Q: What does RPBE on rescaled r2SCAN geometries give for a free-standing 0.52 nm thick (010) film of PdSi [Pnma] (3 atomic layers, 300 K, current along [100]) (remark: not checked against measurements)?
A: The width-normalised ballistic conductance for a chemical potential shift of -0.2 eV is 1.97 G₀/nm, the width-normalised ballistic conductance for a chemical potential shift of -0.1 eV is 2.23 G₀/nm, the width-normalised ballistic conductance for a chemical potential shift of +0.1 eV is 3.04 G₀/nm and the width-normalised ballistic conductance for a chemical potential shift of +0.2 eV is 3.53 G₀/nm.

Q: What does RPBE on rescaled r2SCAN geometries give for a free-standing 1.11 nm thick (001) film of Al3Hf [#139] (D022-ordered, 5-monolayer slab, Al termination at both surfaces, T = 300 K, current parallel to [010]) (remark: not checked against measurements)?
A: The G_ball/W is 6.70 G₀/nm, the area-normalized ballistic conductance is 0.463 ×10¹⁵ S/m², the ballistic conductance per unit area relative to bulk is 0.908 and the (σ/τ)/(σ/τ)_bulk at equal constant τ is 0.700.

Task: estimate the PBEsol on rescaled r2SCAN geometries result for a free-standing 0.74 nm thick (100) film of Ni2Si [#62] (atomic layers: 18, termination: Ni on both faces, as-cut spacing to next Ni layer: 0.63 Å, temperature: 300 K, transport direction: [001]) (remark: not checked against measurements).
Answer: G_ball/W 5.29 G₀/nm, area-normalized ballistic conductance 0.555 ×10¹⁵ S/m², ballistic conductance per unit area relative to bulk 0.906 and (σ/τ)/(σ/τ)_bulk at equal constant τ 0.599

Task: estimate the r2SCAN result for a free-standing 2.29 nm thick (110) film of OsSi [#221] (number of atomic layers: 11, T: 300 K, transport axis: [001]) (remark: not checked against measurements).
Answer: G_ball/W 16.2 G₀/nm, area-normalized ballistic conductance 0.549 ×10¹⁵ S/m², ballistic conductance per unit area relative to bulk 1.27 and (σ/τ)/(σ/τ)_bulk at equal constant τ 0.895